Computed values

With LAK on r²SCAN geometries, we obtain for an In atom (bonded to 5 O; 2.18 Å from the defect) at an O vacancy holding one H (charge +1; as H on metal; the missing O was bonded to 2 In, 1 Ga and 1 Zn; nearest metals Ga at 1.6 Å, Zn at 2.0 Å, In at 2.2 Å, In at 2.6 Å and Zn at 3.3 Å) in melt-quenched amorphous InGaZnO4 (quench rate 3 K/ps) (remark: such values missed their lab check, which had only other elements; a learned potential made the glass) a quadrupole coupling C_Q of ¹¹⁵In of 211 MHz.